Computed values

With r2SCAN+D3(BJ), we obtain for a nanosheet of AsSe2 in #12 (2-layer) a hole conductivity effective mass (directional harmonic mean) of 0.282 m_0.

Calculations on Cl5CsKNi in #44 with optPBE-vdW yield a hole conductivity effective mass (directional harmonic mean) of 1.892 m_0 and a maximum site-projected spin moment of 0.669 μB.

Calculations on Ag2CdS2SeSnTe in #8 with r2SCAN (remark: doubtful: the gap is so narrow that the bands may be inverted) yield a hole conductivity effective mass (directional harmonic mean) of 0.138 m_0.

With r2SCAN+D3(BJ)-ATM+SOC, we obtain for CdHgS3Zn in #9 a hole conductivity effective mass (directional harmonic mean) of 0.343 m_0 and a mixing energy relative to Cd2HgS3 and Zn2HgS3 in the Cmc21 structure of 1.142 meV atom⁻¹.

Calculations on ordered BeZn0.75Cd0.25S0.5Te1.5 in #42 with HLE16 yield a hole conductivity effective mass (directional harmonic mean) of 0.444 m_0.

Calculations on Cu2MgSe3SiTe in #8 with LDA yield a hole conductivity effective mass (directional harmonic mean) of 0.256 m_0.

With r2SCAN, we obtain for Br3CsPd in #12 a hole conductivity effective mass (directional harmonic mean) of 2.168 m_0.

With PBEsol, we obtain for ordered Ca2NCl0.5I0.5 in #166 a hole conductivity effective mass (directional harmonic mean) of 0.565 m_0, a Hill shear modulus of 38.98 GPa, a Young's modulus (Voigt–Reuss–Hill average) of 96.04 GPa, an elastic stiffness coefficient c11 of 127.8 GPa and an elastic stiffness coefficient c12 of 36.94 GPa.

With r2SCAN+D3(BJ), we obtain for a nanosheet of S2Zr in #166 (2-layer) a hole conductivity effective mass (directional harmonic mean) of 0.286 m_0.

Calculations on half-Heusler AsIrTi in #216 with r2SCAN-L yield a hole conductivity effective mass (directional harmonic mean) of 0.403 m_0.

Calculations on ordered CsMg0.5Cd0.5Sb0.75As0.25 in #42 with r2SCAN yield a hole conductivity effective mass (directional harmonic mean) of 0.447 m_0, a Hill shear modulus of 11.99 GPa, a Young's modulus (Voigt–Reuss–Hill average) of 29.81 GPa, a mixing energy relative to Cs2MgCdAs2 and Cs2MgCdSb2 in the P-4m2 structure of 7.673 meV atom⁻¹, a ν (Hill average) of 0.243 and a longitudinal sound velocity vl (polycrystalline) of 2.700 km s⁻¹.

With rVV10, we obtain for a nanosheet of ordered HfS1.75Se0.25 in #8 (thickness 1 layer) a hole conductivity effective mass (directional harmonic mean) of 0.247 m_0.

With TASK, we obtain for InScSe2 in #166 a hole conductivity effective mass (directional harmonic mean) of 0.241 m_0.

With r2SCAN+D3(BJ), we obtain for a nanosheet of ordered MoS1.5Te0.5 in #12 (3-layer) a hole conductivity effective mass (directional harmonic mean) of 0.797 m_0.

With PBEsol, we obtain for ordered Ba0.5Sr0.5LaF5 in #139 a hole conductivity effective mass (directional harmonic mean) of 2.615 m_0.

With rev-vdW-DF2, we obtain for Cl2N3SSeV in #2 a hole conductivity effective mass (directional harmonic mean) of 2.246 m_0 and a mixing energy relative to VS2N3Cl2 and VSe2N3Cl2 in the P-1 structure of -14.94 meV atom⁻¹.

With TASK, we obtain for MgLi2SiS4 in I-42m a hole conductivity effective mass (directional harmonic mean) of 1.585 m_0.

Calculations on In2MgN4Si in #121 with r2SCAN (remark: doubtful) yield a hole conductivity effective mass (directional harmonic mean) of 1.137 m_0.

With WC, we obtain for LiCu2TaS4 in P-42m (remark: doubtful) a hole conductivity effective mass (directional harmonic mean) of 0.856 m_0.

With AM05, we obtain for SrCaB4C4 in I422 a hole conductivity effective mass (directional harmonic mean) of 0.492 m_0 and a mixing energy relative to SrB2C2 and CaB2C2 in the I4/mcm structure of 12.03 meV atom⁻¹.

With PBEsol, we obtain for Ga2SeSi in #122 a hole conductivity effective mass (directional harmonic mean) of 0.170 m_0, a Hill shear modulus of 34.38 GPa, a Young's modulus (Voigt–Reuss–Hill average) of 87.02 GPa, an elastic stiffness coefficient c11 of 92.19 GPa and an elastic stiffness coefficient c12 of 48.55 GPa.

With LDA, we obtain for a nanosheet of Cu2MoSe4 in #121 (thickness 1 layer) a hole conductivity effective mass (directional harmonic mean) of 0.449 m_0.

With LDA, we obtain for As2BeCs4 in #166 a hole conductivity effective mass (directional harmonic mean) of 0.944 m_0, a Hill shear modulus of 6.95 GPa, a Young's modulus (Voigt–Reuss–Hill average) of 18.32 GPa, an elastic stiffness coefficient c11 of 27.90 GPa, an elastic stiffness coefficient c12 of 14.36 GPa and an elastic stiffness coefficient c13 of 7.34 GPa.

Calculations on chalcopyrite Sb2SiZn with r2SCAN+D4 yield a hole conductivity effective mass (directional harmonic mean) of 0.130 m_0.